Simulation summary

Calculations on a Ru_Sb center in Cu3SbS4 (Pmn2_1) (on 1 of 4 sublattice sites) with r2SCAN+SOC (remark: doubtful: it includes the strain energy of another functional's geometry) yield a substitution energy of -0.09 eV.
Calculations on Cd substituting for Zn in Mg6IrZn (I4/mmm) (1 in 9) with r2SCAN+rVV10+SOC (remark: doubtful: it includes the strain energy of another functional's geometry) yield a substitution energy of 0.13 eV.
With PET-OMat-S (machine-learned potential), we obtain for a Ga_B center in Rh6BSn4 (P6_3/mmc) (on 1 of 4 sublattice sites) a substitution energy of 1.56 eV.
Calculations on a Sb_Te center (site 1 of 2) in ordered AgGaS0.5Te1.5 (C2) (on 1 of 12 sublattice sites) with r2SCAN+D4 (remark: doubtful: it includes the strain energy of another functional's geometry) yield a substitution energy of 1.13 eV.
Calculations on a W_In center in InNb3 (Pm-3n) (on 1 of 8 sublattice sites) with SevenNet-0 (machine-learned potential) yield a substitution energy of -0.35 eV.
With DFT (PBEsol), we obtain for a Te_S center (site 5 of 6) in Zn2HgCd3S6 (P3m1) (on 1 of 18 sublattice sites) a substitution energy of 0.50 eV.
With r2SCAN+D3(BJ), we obtain for a Pb_Bi center (site 1 of 2) in InBi2Sb3Te9 (P3m1) (on 1 of 6 sublattice sites) a substitution energy of 0.04 eV.
Calculations on a Hf_Ti center (site 2 of 3) in Ni6Ti5Mg (C2/m) (on 1 of 10 sublattice sites) with HSE06 hybrid DFT yield a substitution energy of 0.01 eV.
With TM, we obtain for a C_S center in dihafnium sulfide (Hf2S) (P6_3/mmc) (on 1 of 8 sublattice sites) (remark: doubtful: it includes the strain energy of another functional's geometry) a substitution energy of 2.51 eV.
Calculations on a Bi_Sb center in NiAs-type cobalt monoantimonide (P6_3/mmc) (on 1 of 16 sublattice sites) with DFT-LDA (remark: doubtful: it includes the strain energy of another functional's geometry) yield a substitution energy of 0.84 eV.
Calculations on a Ta_Hf center in a sheet of HfSHBr (on 1 of 9 sublattice sites) with PET-OMat-S (machine-learned potential) yield a substitution energy of 2.10 eV.
With DFT-LDA, we obtain for a P_O center (site 2 of 3) in Hf2Sr3O7 (Ccce) (on 1 of 14 sublattice sites) (remark: doubtful: it includes the strain energy of another functional's geometry) a substitution energy of 6.69 eV.